First-principles data

Li2AgIn in F-43m, (111) surface | r²SCAN | surface energy γ 0.71 J/m²
La5B2N6 in C2/m, (111) surface | r²SCAN | surface energy γ 1.04 J/m²
SrLaMgTaO6 in P21, (101) facet | r²SCAN | surface energy γ 1.50 J/m²
Cu2Ga2Te3Se in C2, (11-1) surface | r2SCAN+rVV10 | surface energy γ 0.50 J/m²
CsCl-type CoBe, (310) facet | r²SCAN | surface energy γ 2.44 J/m²
Pd3Ge in I4/mcm, (301) facet | r2SCAN+rVV10 | surface energy γ 1.80 J/m²
Rb4HfO4 in P-1, (31-2) facet | r²SCAN | surface energy γ 0.36 J/m²
Co2Ge3O8 in Pmn21, (010) facet | r²SCAN | surface energy γ 0.96 J/m²
Cs3BAsP in Cc, (11-1) facet | r²SCAN (remark: perhaps lowered by a distortion) | surface energy γ 0.23 J/m²
V5GaC2 in Immm, (012) surface | r2SCAN+rVV10 | surface energy γ 3.04 J/m²
BaPd2S4 in P21/m, (001) facet | r²SCAN | surface energy γ 0.61 J/m²
Zr5O2N5 in C2/m, (101) facet | r²SCAN | surface energy γ 1.36 J/m²
NiRh2Se4 in C2/m, (311) facet | r2SCAN+rVV10 | surface energy γ 0.84 J/m²
OsGe in P213, (221) facet | r²SCAN (remark: may be polar) | surface energy γ 1.83 J/m²
LuMn3B2 in P6/mmm, (10-10) facet | r²SCAN | surface energy γ 2.22 J/m²
TlMn2Cl6 in P-31m, (2-1-12) facet | r2SCAN+U+rVV10 (remark: may be polar) | surface energy γ 0.36 J/m²